Computed values

Calculations on sodium zinc gallium oxide (NaZn2GaO4) (I-42m, No. 121) (-1% (110) biaxial strain) with DFT-r2SCAN yield a static ε_r of 7.4.
With DFT-PBEsol, we obtain for CsBrF2 (R-3m) (-1.5% biaxial strain in the (0001) plane) a static ε_r of 7.5.
With DFT-PBEsol, we obtain for Ca3AlGa2Si2NbO14 (C2) (+0.5% uniaxial strain along [100]) a static ε_r of 26.1.
With DFT-r2SCAN, we obtain for SnZn2GeP4 (I-4, No. 82) a static ε_r of 12.6.